r²SCAN-D4//ωB97X-D3(BJ) gives the gas-phase dissociative electron attachment e⁻ + In(allyl)Me2 → In(allyl)Me + CH3⁻ (remark: not checked against measurements) a thermodynamic threshold energy at 0 K of 2.48 eV.